When a Zn atom (neighbours O at 1.92, 2.08, 2.11, 2.12 and 2.17 Å; nearest metal Ga at 2.90 Å; 2.27 Å from the defect) at interstitial H (charge +1; as a hydroxyl; nearest metals Zn at 2.3 Å, Zn at 2.4 Å, In at 2.5 Å, Ga at 2.7 Å and Ga at 3.4 Å) in low-density amorphous structure of InGaZnO₄ at 5.53 grams per cubic centimetre is calculated with HSE06 ΔSCF on r²SCAN geometries (remark: not checked against measurements; a learned potential made the glass; without the cell's charged background, about 0.2 eV higher per unit of positive charge), the Zn 2p chemical shift in binding energy, referenced to the average of all Zn sites in the defect-free film is 0.18 eV.